DFT results

Li2 N2 Si1 [I4/mmm]
functional: PBEsol
formation energy: -0.4 eV per atom

Hf1 N2 Zr1 [P$\bar{6}$m2]
functional: PBE
elastic constant C33: 528.9 GPa
elastic constant C44: 111.3 GPa
Poisson's ratio (Hill average): 0.252
longitudinal speed of sound in a polycrystal: 6.625 km/s
transverse speed of sound in a polycrystal: 3.816 km/s
elastic Debye temperature: 552.0 K

AlSb [F-43m]
functional: PBEsol
Poisson's ratio (Hill average): 0.273
longitudinal speed of sound in a polycrystal: 4.683 km/s
transverse speed of sound in a polycrystal: 2.616 km/s
elastic Debye temperature: 281.1 K
lab value: Poisson's ratio = 0.33 (zincblende), longitudinal speed of sound = 4.91 km/s, transverse speed of sound = 2.84 km/s, Debye temperature = 292 K

potassium calcium fluoride fluoroperovskite [Pm$\bar{3}$m]
functional: r²SCAN
mean electron effective mass: 0.56 electron masses

wurtzite beryllium selenide [P6$_{3}$mc]
functional: PBE+D3(BJ)
volume: 17 Å³ per atom

Hg2 Pb1 [P6/mmm]
functional: PET-OMAD-S (machine-learned potential)
volume: 25 Å³ per atom

Mo2 Nb1 Ta1 [Fm$\bar{3}$m], in the TaWMo$_{2}$ lattice
functional: r²SCAN
elastic constant C44: 71.92 GPa
Drude plasma energy (mean over directions): 8.364 eV
resistivity times mean free path, ρλ (mean over directions): 6.585 10⁻¹⁶ Ω m²
Poisson's ratio (Hill average): 0.343
longitudinal speed of sound in a polycrystal: 5.671 km/s
transverse speed of sound in a polycrystal: 2.774 km/s

Ag1 Br4 Rb3 [Pm$\bar{3}$m]
functional: PBE
formation energy: -1.4 eV per atom